Computed values

Crystal; System; Functional; Remark; Result
sphalerite-structure AlN:(Li,Hf) with 2.08 at.% Li and 4.17 at.% Hf relative to all cations; stress-free, one quasi-random Al45Hf2LiN48 cell; r2SCAN+rVV10; -; volume per cation site 21.21 Å³
In-Ga-Zn oxide (amorphous, 1:2:1 metal atomic ratio); "Ga atom (bonded to 4 O; 3.53 Å from the defect) at interstitial H (charge +1; as a hydroxyl; nearest metals Ga at 2.5 Å, In at 2.7 Å, In at 3.0 Å, Zn at 3.0 Å and Ga at 3.1 Å)"; LAK on r2SCAN geometries; "such values missed their lab check; a learned potential made the glass"; gallium-71 quadrupolar coupling C_Q 8.4 MHz